ZrTiCl₅F (space group I4mm, tetragonal) was studied in SOGGA (remark: not the ground state; doubtful: it includes the strain energy of another functional's geometry), where its energy of mixing from ZrTiF6 and ZrTiCl6 in the Fm-3m structure equals 26.86 meV/atom.